First-principles data

Formula, Symmetry, Method, Result
Y2Pd3Au2, "C2/m, #12", DFT (r2SCAN), mean Bader charge (Y) 1.76 e; mean Bader charge (Pd) -0.58 e; mean Bader charge (Au) -0.89 e
CaAu2Sn, "Fm-3m, #225", DFT (r2SCAN), mean Bader charge (Ca) 1.41 e; mean Bader charge (Au) -0.88 e; mean Bader charge (Sn) 0.35 e
Sc2AuSn, "I4/mmm, #139", DFT (r2SCAN), mean Bader charge (Sc) 1.45 e; mean Bader charge (Au) -1.82 e; mean Bader charge (Sn) -1.08 e
Y6In5Sn, "Immm, #71", DFT (r2SCAN), mean Bader charge (Y) 1.40 e; mean Bader charge (In) -1.35 e; mean Bader charge (Sn) -1.68 e
In2As, "P-3m1, #164", r2SCAN+rVV10, mean Bader charge (In) 0.47 e; mean Bader charge (As) -0.94 e
VRuAg2, P4/nmm, DFT (r2SCAN), mean Bader charge (V) 0.80 e; mean Bader charge (Ru) -0.75 e; mean Bader charge (Ag) -0.03 e
cubic WO3, -, DFT (r2SCAN), mean Bader charge (W) 3.26 e; mean Bader charge (O) -1.09 e
MgAg3Au2, "R32, #155", DFT (r2SCAN), mean Bader charge (Mg) 1.61 e; mean Bader charge (Ag) -0.08 e; mean Bader charge (Au) -0.68 e
Rb2VF5, "P4/mmm, #123", r2SCAN+U, mean Bader charge (Rb) 0.92 e; mean Bader charge (V) 2.09 e; mean Bader charge (F) -0.79 e
BaPtZn3, Cmcm, DFT (r2SCAN), mean Bader charge (Ba) 1.23 e; mean Bader charge (Pt) -1.29 e; mean Bader charge (Zn) 0.02 e
Fe2Rh, "P4/mmm, #123", DFT (r2SCAN), mean Bader charge (Fe) 0.35 e; mean Bader charge (Rh) -0.69 e
YMgGa3, "Cmcm, #63", DFT (r2SCAN), mean Bader charge (Y) 1.65 e; mean Bader charge (Mg) 1.54 e; mean Bader charge (Ga) -1.06 e